Simulation summary

dissociation of adsorbed AlHI$_2$ into AlHI* and I* on Al-terminated NiAl(100) by r2SCAN+rVV10//rev-vdW-DF2 (remark: this method puts whole depositions too far uphill) => ΔE$_r$ (each adsorbed species calculated separately) -0.47 eV
4H-CSi, B-F pair (B$_{Si}$–F$_{C}$), 4H polytype, charge +1, spin 1/2, on the hexagonal site of Si and the quasi-cubic site of C, about C1 symmetry, nucleus: Si with 1 F at 1.83 Å and 3 C at 1.83 to 1.85 Å, 3.47 Å from the atom with the most spin by r2SCAN on HSE06 geometries (remark: this charge is never the stable one; the isotropic part lacks core polarization) => ²⁹Si isotropic hyperfine coupling constant -13.6 MHz, ²⁹Si dipolar hyperfine coupling T (A∥ = a$_{iso}$ + 2T) -5.24 MHz
protonolysis reaction YCl$_3$(g) + N$_2$H$_4$(g) → Y(NH$_2$NH)Cl$_2$(g) + HCl(g) by PBE0-D3(BJ)//ωB97X-D3(BJ) (remark: the same calculation in ωB97M-V missed its lab check on transition metals' reaction enthalpies) => Δ$_r$H(298 K) 47.5 kJ mol⁻¹
aqueous Ge(OH)$_3$-OGe(OH)$_3$ + OH⁻ reaction (Ge–O cleavage, GeO$_2$ cluster model), no added explicit water, 1 mol L⁻¹ etchant, associative reaction path by B3LYP-D4/C-PCM (remark: this method missed its lab check; with so few waters the barrier may be far off) => ΔG at 25 °C from the lower to the upper of the two points defining the ωB97M-V barrier 25.2 kJ mol⁻¹
H$_2$O* on hfac-precovered Ir(211) (1.6 hfac/nm²), 1.82 nm² cell, hfac: hexafluoroacetylacetonate by RPBE//rev-vdW-DF2 (remark: the same calculation in rev-vdW-DF2 missed its lab check on clean surfaces) => adsorption energy E$_{ads}$ (negative = bound) -0.33 eV
monoclinic HfO$_2$(-111) with hydroxyl coverages of 2.3 OH/nm² (terminal) and 2.3 OH/nm² (bridging), reaction O-Ti(OiPr)3* + H2O → O-Ti(OH)(OiPr)2* + iPrOH (co-reactant's ligand exchange; following O-H* + Ti(OiPr)4 → O-Ti(OiPr)3* + iPrOH; the grafted Ti is bonded to two O of the surface), lateral cell area of 1.31 nm² by ωB97M-V//r2SCAN+rVV10 (remark: not checked against measurements) => adsorption energy of the reactant before it reacts (negative values mean binding) -1.28 eV, reaction energy ΔE, separated reactants → separated products 0.32 eV, ΔE$_{rxn}$ from the separated reactants to the adsorbed products, prior to desorption 0.21 eV, ΔE$_{des}$ of the gaseous product 0.10 eV
h-BN (P63/mmc), Mg on B's site next to N on B's site, at the measured lattice, charge 0, spin 1/2, about C1 symmetry, nucleus: Mg with 4 N at 1.88 to 2.20 Å, part of the defect, 2.83 Å from the atom with the most spin by HSE (remark: the isotropic part lacks core polarization) => ²⁵Mg Fermi contact term a$_{iso}$ -2.45 MHz, ²⁵Mg axial hyperfine parameter b (A∥ = a + 2b) -0.45 MHz
hexagonal La$_2$O$_3$ (P-3m1), Cr replacing La, total magnetic moment 1 μB for q = +2 and 2 μB for q = +1 by DD-r2SCAN => mass-weighted lattice relaxation ΔQ between the +2 and +1 charge states 2.71 amu^½ Å, max. atomic displacement, +2/+1 0.17 Å
the gas-phase ion-pair formation e⁻ + SbCl2(OtBu) → SbCl(OtBu)⁺ + Cl⁻ + e⁻ by CCSD(T)//ωB97X-D3(BJ) (remark: not checked against measurements) => minimum energy thermochemically required for the reaction at 0 K 7.30 eV
β-Si$_3$N$_4$(0001) surface terminated with 6.0 NH$_2$ and 6.0 NH per nm², band of the antisymmetric Mo-F stretch of F bonded to Mo (mixed with the torsion of NH2 bonded to Si; one mode per cell) at the reacting site after the step N-MoF5* + NH3 → N-MoF4(NH2)* + HF (earlier: MoF6 binds at N-H and loses F as HF; one surface proton had also moved), A$_{cell}$ = 1.5 nm² by GGA-PBEsol (remark: not checked against measurements; the product may have lower forms; less sure, as it couples to atoms that were held; rough, from few k-points) => IR intensity per cell summed over both in-plane directions 400 km/mol
aqueous [Ga(C9H6NO)(H2O)4]²⁺, octahedral, singlet, ligand bound by 1 phenolic O and 1 ring N; ligand, in any protonation state: 8-hydroxyquinolinate by B3LYP-D4/C-PCM with no outer waters => Ga–phenolic O bond length 1.917 Å, r(Ga–N_ring) 2.017 Å, r$_{min}$(Ga–O$_{water}$) 2.022 Å, maximum Ga–O(water) bond length 2.065 Å
a-InZnO (In:Zn = 1:2), In atom (neighbours O at 2.08, 2.13, 2.18, 2.19, 2.25 and 2.31 Å; nearest metal Zn at 3.04 Å), defect-free quenched configuration #6 by LAK ΔSCF on r2SCAN geometries (remark: not checked against measurements; a learned potential made the glass) => indium 3d core-level binding energy minus its mean value in the film without defects -0.29 eV
layered hexagonal (held flat) AlN with Be on 18.8% of the cation sites and compensating vacancies on 6.25% of the N sites, stress-free, one quasi-random Al39Be9N45 cell by r2SCAN+rVV10 (remark: not checked against measurements) => a-axis lattice constant 3.266 Å, c lattice parameter 4.077 Å
a-InZnO (In:Zn = 2:1), Zn atom (bonded to 4 O; to 5 O without the defect; 3.48 Å from the defect) at an O vacancy holding two H (charge 0; as two H on metals; the missing O was bonded to 4 In; nearest metals In at 2.1 Å, In at 2.3 Å, In at 2.4 Å, In at 2.8 Å and Zn at 3.7 Å) by r²SCAN (remark: not checked against measurements; a learned potential made the glass; with the core hole its sign may differ) => initial-state chemical shift of the Zn 1s binding energy from its mean in the defect-free film 0.14 eV, initial-state zinc 1s core-electron binding energy minus that of the same atom without the defect 0.13 eV
a-GaZnO (Ga:Zn = 1:5), O atom (bonded to 1 Ga and 3 Zn; 3.12 Å from the defect) at an O vacancy holding two H (charge 0; as two H on metals; the missing O was bonded to 4 Zn; nearest metals Zn at 1.6 Å, Zn at 2.1 Å, Zn at 2.1 Å, Zn at 2.7 Å and Zn at 3.5 Å) by HSE06 on r2SCAN geometries (remark: such values missed their lab check; a learned potential made the glass; includes a lasting rearrangement of the glass) => ¹⁷O quadrupole coupling constant (C_Q) -2.64 MHz
the gas-phase protolysis W(OH)F5 + H2O → W(OH)2F4 + HF by transition-state theory with Eckart tunneling on PBE0-D3(BJ)//ωB97X-D3(BJ) (remark: the same calculation in ωB97M-V missed its lab check on rates) => log₁₀ of the rate coefficient in cm³ molecule⁻¹ s⁻¹ at 100 °C in the high-pressure limit -23.8, log₁₀ of the rate coefficient in cm³ molecule⁻¹ s⁻¹ at 200 °C in the high-pressure limit -21.9, log₁₀ of the rate coefficient in cm³ molecule⁻¹ s⁻¹ at 300 °C in the high-pressure limit -20.6, log₁₀ of the rate coefficient in cm³ molecule⁻¹ s⁻¹ at 400 °C in the high-pressure limit -19.7
a-InZnO (In:Zn = 1:3), Zn atom (bonded to 4 O; 3.19 Å from the defect) (the higher in coupling of 2 such) at interstitial H (charge -1; as a hydroxyl; nearest metals Zn at 2.4 Å, Zn at 2.7 Å, Zn at 2.7 Å, In at 2.8 Å and In at 2.9 Å) by r²SCAN (remark: such values missed their lab check; a learned potential made the glass; it may ionize in a larger cell; metals trap two of the electrons, and in HSE06 such forms are almost never as stable as charge +1; includes a lasting rearrangement of the glass) => zinc-67 quadrupolar coupling C_Q 15.5 MHz, quadrupolar asymmetry parameter η$_Q$ 0.51
Ti$_{36}$Si$_{54}$C$_{10}$ (amorphous), generated by the melt-quench method, ionic motion neglected by r2SCAN + Kubo-Greenwood on PBEsol geometries (remark: this method missed its lab check on glasses; glasses richer in Si come out far too low; some light atoms bonded to each other; a learned potential made the glass) => zero-temperature resistivity 187 μΩ cm
heavily doped GaAs (F-43m) with 1.56% substitution of Ga by Hg ([Hg] = 3.4×10²⁰ cm⁻³), ordered array of charge-neutral dopants, undoped r2SCAN cell parameters, dopant point group -43m by r²SCAN (remark: not checked against measurements) => mean NN distance d$_{NN}$ of Hg 2.579 Å, Hg off-center displacement 0.00 Å, mean radius R$_1$ of the replaced atom's first coordination shell in the dopant-free host 2.454 Å
CCO adsorbed on Al/Cu-terminated η2-CuAl (001) (b < c < a axis convention) by rev-vdW-DF2 (remark: this method missed its lab check) => ΔE$_{form}$ with CH$_4$, H$_2$O and H$_2$ gases as the energy reference 3.14 eV
polar Pca2₁ phase of ZrO$_2$ with 6.25 cat.% Ba and compensating vacancies on 3.12% of O sites, -2% biaxial strain relative to the polar phase's (111) plane, lowest-energy orientation for this phase, one Zr$_{30}$Ba$_2$O$_{62}$ SQS cell by LDA (remark: not checked against measurements) => ΔE vs. polar Pca21 film 0.0 meV per formula unit
α-cristobalite SiO$_2$(101) surface with 2.4 OSi(CH3)3 and 2.4 OH groups per nm², O atom (in a molecule with no bond to the surface; bonded to H and O; donating an H bond to O; one of 2 alike) of intact adsorbed H2O2, θ = 0.61 nm⁻² by r2SCAN ΔSCF on r2SCAN+rVV10 geometries (remark: not checked against measurements; one of several forms of this termination; at best metastable, as a reacted form is lower; less sure, as electrons probably drifted into a level that the hole pulls down) => O 1s CLS vs. gaseous H$_2$O$_2$ (O site bonded to H and O) -2.46 eV, ΔE$_{final}$ O 1s vs. O bonded to H and O in H$_2$O$_2$ vapour -1.70 eV
AlN, Si-vacancy pair (Si$_{Al}$–Va$_{Al}$), charge +1, spin 3/2, about C1 symmetry, nucleus: Al with 4 N at 1.87 to 1.92 Å, 5.05 Å from the atom with the most spin by DD-PBE0 on HSE06 geometries (remark: the ground state is unsure; the isotropic part lacks core polarization) => ²⁷Al isotropic hyperfine coupling constant -10.1 MHz, b(²⁷Al) = (A$_∥$ − A$_{iso}$)/2 0.41 MHz
the gas-phase dissociative electron attachment e⁻ + MoCl5(py) → MoCl4(py) + Cl⁻, py: pyridine by ωB97M-V//ωB97X-D3(BJ) (remark: not checked against measurements) => minimum energy thermochemically required for the reaction at 0 K -1.94 eV